With DD-PBE0 on HSE06 geometries, we obtain for Zr substituting for Al paired with C substituting for Al in alpha-Al$_2$O$_3$ (charge -1, spin 1/2, about C1 symmetry, nucleus: O with 3 Al at 1.77 to 1.88 Å, 2.45 Å from the atom with the most spin) (remark: this charge is never the stable one) a ¹⁷O Fermi contact term of -24.1 MHz, an axial component of the ¹⁷O hyperfine tensor, (A∥ − A$_{iso}$)/2 of -4.90 MHz, a ¹⁷O nuclear quadrupole coupling e²Qq/h of 3.38 MHz and a N↑ − N↓ in the atom's Voronoi cell of 0.029 electrons.